| Crystal | Symmetry | System | Method | Remark | Result |
|---|---|---|---|---|---|
| SnZrHfSe₆ | P312 | under biaxial strain of -1.5% in the (0001) plane | rVV10 | - | softest optical mode frequency at q = 0 (negative if unstable) 32.48 cm⁻¹ |
| Al₂GaZn₂ | P2/m | - | GGA-PBEsol | doubtful: it relaxed to a cell whose proportions differ from the given one's by over 8% | softest optical mode frequency at q = 0 (negative if unstable) -34.90 cm⁻¹ |
| Ga₂Pd₂MgCa | P3̄m1 | - | GGA-PBEsol | - | softest optical mode frequency at q = 0 (negative if unstable) 75.20 cm⁻¹; phonon resistivity ρph perpendicular to c at T = 300 K 11.85 μΩ·cm; phonon-limited resistivity along the c axis at 300 K 46.50 μΩ·cm; e-ph coupling constant 0.578; mean free path le of conduction electrons at 300 K 8.798 nm |
| Lu₄Ba₃O₉ | R3 | under biaxial strain of -2.4% in the (101̄0) plane | r²SCAN | - | softest optical mode frequency at q = 0 (negative if unstable) 47.43 cm⁻¹; direction-averaged optical dielectric constant 4.062; n∞ (orientational average) 2.015 |